When a (101) slab of BiGaPt2Zr2 (I-42d) (half a plane of Pt termination above ZrBi, from the bulk band edges) is calculated with r2SCAN meta-GGA, the VBM depth below vacuum is 4.3 eV. When a (100) slab of Ti5CaO11 (Pnma) (2 O termination above 2 Ti and 3 O, from the bulk band edges) is calculated with r2SCAN meta-GGA, the VBM depth below vacuum is 6.7 eV. When a (11-1) slab of Zr2PdAgF11 (C2/m) (PdF2 termination above F, from the bulk band edges) is calculated with r2SCAN meta-GGA, the VBM depth below vacuum is 6.9 eV. When a (021) slab of Ti2Rb3Cl9 (Cmc21) (Cl termination above Rb, from the bulk band edges) is calculated with r2SCAN+U+rVV10, the VBM depth below vacuum is 5.0 eV.